Computed values

Pd4Se in P-421c, no. 114 (-3% biaxial strain in the (001) plane) was studied in PET-OMat-S (machine-learned potential), where its lowest zone-center optical phonon frequency (negative if imaginary) equals 63.58 cm⁻¹.

Within PET-OMAD-S (machine-learned potential), IrKTe2 in P-3m1, no. 164 is found to have a lowest zone-center optical phonon frequency (negative if imaginary) of 90.92 cm⁻¹, a lattice thermal conductivity (κxx + κyy + κzz)/3 at 300 K of 5.484 W/m·K, a lattice thermal conductivity perpendicular to the c axis at 300 K of 7.512 W/m·K, a c-axis lattice thermal conductivity at 300 K of 1.429 W/m·K and an isotopically pure lattice thermal conductivity κ_pure at 300 K, averaged over x, y and z of 5.570 W/m·K.

Within GGA-PBEsol, Sn2Ca in P-3m1, no. 164 is found to have a lowest zone-center optical phonon frequency (negative if imaginary) of 133.3 cm⁻¹.

Within r²SCAN, KNaTl2O2 in Cm is found to have a lowest zone-center optical phonon frequency (negative if imaginary) of 53.66 cm⁻¹, a one-third of the trace of the high-frequency dielectric tensor of 4.790 and a long-wavelength index of refraction (isotropic average) of 2.189.